When an H atom (neighbours Ga at 1.55 Å (which has 3 O), Zn at 2.23 Å (4 O); nearest O at 2.51 and 2.66 Å) at interstitial H (charge -1; as H on metal; nearest metals Ga at 1.6 Å, Zn at 2.2 Å, Zn at 2.8 Å, Ga at 2.9 Å and Ga at 3.0 Å) in amorphous Ga-Zn-O with Ga:Zn = 5:1 is calculated with r²SCAN (remark: such values missed their lab check, which had only other elements; a learned potential made the glass; usually not the lowest form at this charge), the quadrupole coupling C_Q of ²H is 0.082 MHz and the field-gradient asymmetry η is 0.03.